Computed values

Crystal & System & Theory & Remark & Closest bonding distance of adsorbate Cl to surface Ga [Å] & Closest bonding distance of adsorbate H to surface F [Å] & Shortest H···F hydrogen-bond distance (adsorbate Cl-H donor) [Å] & Largest Cl-H bond length change upon adsorption [Å] \\
\hline
HCl adsorbed on fluorinated β-Ga2O3(010), with 2.9 terminal F and 8.7 bridging F per nm² & coverage 0.73 per nm², intact & r2SCAN+rVV10 & partly dissociated, with a bond stretched by over 18%; the surface is metastable, as it has a lower form & 2.32 & 1.16 & 1.16 & 0.245 \\